compound, space group, theory, result
Li2LaTa2O7, I4/mmm, r2SCAN, nearest-neighbour Ta–O distance 1.88 Å; nearest-neighbour Li–O distance 2.07 Å; nearest-neighbour La–O distance 2.68 Å
La6GeAs2Te3, C2/m, r2SCAN+rVV10, nearest-neighbour La–Ge distance 3.04 Å; nearest-neighbour La–As distance 3.05 Å; nearest-neighbour La–Te distance 3.28 Å